First-principles data

DFT-r2SCAN predicts that a neutral Ca interstitial in CaBe2As2 in P-3m1 (45-atom cell) has a largest displacement magnitude among host-lattice atoms of 0.247 Å. DFT-PBEsol predicts that the (10-10) surface of wurtzite GaSb in P63mc (14.9 Å film) has an electron affinity χ of 4.07 eV. Experiment gives GaSb (zinc blende, F-43m) an electron affinity of 4.06 eV. DFT (LDA) predicts that Sc3Ga2N5 in C2/m has a total (electronic + ionic) dielectric constant of 102.5. PET-OMat-S (machine-learned potential) predicts that neutral antisite palladium on the cobalt sublattice (PdCo) in orthorhombic FeCoPd in Imm2 (27-atom cell, μ$_i$ = μ$_i$(pure element)) has a defect formation enthalpy ΔH$_f$ of -0.20 eV. DFT-PBEsol predicts that a copper-on-zinc substitution (CuZn) in tetragonal ordered Mg$_{0.5}$Zn$_{0.5}$O in P4/mmm (-1.5% (001) epitaxial strain, dopant fraction 1/8) has a theoretical widest band gap in the vicinity of the Fermi level of 0.522 eV and a theoretical energy gap between occupied and unoccupied states of 0.094 eV. In the lab, Mg0.5Zn0.5O (alloy) shows a band gap of 4.5 eV (film). DFT-PBEsol predicts that a carbon-on-nitrogen substitution (CN) (site 1 of 3) in orthorhombic HfZrTiN$_3$ in Imm2 (doped with 16.7% carbon) has a lattice constant a of 3.145 Å, a b-axis lattice constant of 4.469 Å, a cell parameter along the c axis of 9.428 Å, a mean distance between the dopant and its 6 nearest neighbours of 2.208 Å and a relative change in volume per atom of 1.252 %. DFT (LDA) gives the (110) surface of antifluorite Na2Se in Fm-3m (19.3 Å film) (remark: doubtful: the cell isn't fully relaxed) a specific surface energy of 0.46 J m⁻². SCAN gives the neutral tellurium vacancy (VTe) (next to 2 Bi and 1 Sb) in a sheet of BiSbTe$_3$ (supercell of 20 atoms) (remark: doubtful) an ionization energy of 4.89 eV. DFT-PBEsol predicts that Ge substituting for Sn in SnSiO4 in P-421m (1 in 4) has a ΔE$_{sub}$ of -0.19 eV. DFT-PBE gives ScGaIn2O6 in R3 a theoretical bandgap energy of 2.18 eV. r2SCAN+D3(BJ)-ATM predicts that La substituting for Th in ThPtSn in F-43m (1 in 8) has a theoretical widest band gap in the vicinity of the Fermi level of 0.838 eV and a theoretical energy gap between occupied and unoccupied states of 0.000 eV. PBE+rVV10L predicts that a (110)-oriented surface of orthorhombic Ge$_2$N$_2$O in Imm2 (11.8 Å thick) has an electron affinity χ of 5.18 eV. DFT-r2SCAN predicts that a (001)-oriented surface of rock-salt SnTe (9.4 Å thick) has a specific surface energy of 0.25 J m⁻². PET-OMAD-S (machine-learned potential) gives the neutral nitrogen vacancy (VN) in orthorhombic Nb$_2$CN in Pmmn (32-atom cell, μ$_i$ = μ$_i$(pure element)) a defect formation enthalpy ΔH$_f$ of 1.42 eV. DFT-PBEsol gives the (110) surface of chalcopyrite CdSnAs2 in I-42d (6.5 Å film) an electron affinity χ of 4.73 eV. Experimentally, CdSnAs2 (I-42d) has an electron affinity of 4.9 eV. DFT-r2SCAN predicts that the neutral arsenic vacancy (VAs) (site 1 of 3) in monoclinic Al$_5$GaNP$_2$As$_3$ in Cm (36-atom cell, μ$_i$ = μ$_i$(pure element)) has a defect formation enthalpy ΔH$_f$ of 3.01 eV. DFT-r2SCAN gives neutral antisite lithium on the lead sublattice (LiPb) (next to 13 Li and 1 Pb) in orthorhombic Li$_7$Pb$_2$ in Cmmm (supercell of 36 atoms) an electronic density of states near the Fermi level (within about 0.4 eV) of 0.208 states/eV per atom. DFT (LDA) gives neutral antisite selenium on the tellurium sublattice (SeTe) in trigonal CrSeTe in P3m1 (supercell of 27 atoms) an electronic density of states near the Fermi level (within about 0.4 eV) of 0.541 states/eV per atom, a spin polarization near the Fermi level of 56.56 %, a net spin magnetization integrated over the cell of 21.18 μ_B and a max. atomic spin moment m$_s$ of 2.933 μ_B. DFT (LDA) predicts that monoclinic ordered In$_{0.5}$Al$_{1.5}$NAs in Pm (remark: doubtful: it includes the strain energy of another functional's geometry) has a formation energy of -0.61 eV atom⁻¹. DFT (LDA) predicts that Cd substituting for Sc (12-fold site) in ScBAs2 in Cm (1 in 9) (remark: doubtful: it includes the strain energy of another functional's geometry) has a ΔE$_{sub}$ of 3.24 eV. DFT-PBE gives orthorhombic GaAl$_2$BN$_4$ in Aem2 a lattice constant a of 6.025 Å, a b-axis lattice constant of 6.028 Å, a cell parameter along the c axis of 8.433 Å, a mass density of 4.132 g/cm^3, an avg. NN distance r$_{NN}$ of 1.735 Å and an average bond length from Al to its 4 closest atoms of 1.906 Å. DFT-PBEsol gives cubic ordered KTa$_{0.5}$Nb$_{0.5}$O$_3$ in Fm-3m a lattice constant a of 7.973 Å. DFT-r2SCAN gives the neutral arsenic vacancy (VAs) in rhombohedral ordered InP$_{0.25}$As$_{0.25}$Sb$_{0.5}$ in R3m (supercell of 32 atoms) (remark: doubtful) an electronic density of states near the Fermi level (within about 0.4 eV) of 0.142 states/eV per atom. PET-OMat-S (machine-learned potential) gives Si7C in P-43m a mean atomic volume of 17.5 Å^3/atom.